Computed values

We ran DFT-LDA on β-LiPb (Pm-3m) and found that its density of electronic states g(E) within roughly 0.2 eV on either side of the Fermi level is 0.331 states/eV per atom, its mean Fermi speed is 14.17 10⁵ m/s, its shear modulus (VRH average) is 14.06 GPa, its Hill-averaged Young's modulus is 37.87 GPa, its second-order elastic constant C11 is 54.14 GPa and its second-order elastic constant C12 is 34.53 GPa.
When a two-dimensional crystal of WReSSe3 (+1.5% biaxial strain in its plane) is calculated with WC, the density of electronic states g(E) within roughly 0.2 eV on either side of the Fermi level is 0.475 states/eV per atom, the energy difference ΔE with respect to the unstrained lattice is 5.174 meV per atom and the mean normal membrane stress (tension positive) is 1.654 N/m.
We ran r2SCAN meta-GGA on MgCu2-type ZrW2 (+2.25% biaxial strain in the (001) plane) and found that its density of electronic states g(E) within roughly 0.2 eV on either side of the Fermi level is 0.430 states/eV per atom, its energy difference ΔE with respect to the unstrained lattice is 17.32 meV per atom and its ⟨σ_∥⟩ (tension positive) is 6.584 GPa.
We ran r2SCAN+D3(BJ) on monoclinic PtPdTe2S2 (Pm) and found that its density of electronic states g(E) within roughly 0.2 eV on either side of the Fermi level is 0.138 states/eV per atom.